optB86b-vdW gives a bilayer of α-In2Se3 (fourfold side down) on α-In2Se3 (fourfold side up) in AcBbA AbBcA stacking (under a vertical pressure of 0.5 GPa, sites lettered from the bottom, anions in capitals) (remark: not checked against measurements; a layer's own planes slip at some shifts, so it may keep its form only by symmetry; sensitive to the choice of valence shells) an energy (enthalpy) relative to AcBbA BcCaB stacking of 131.53 meV per unit cell and an interlayer separation measured between the facing planes of atoms of 3.699 Å.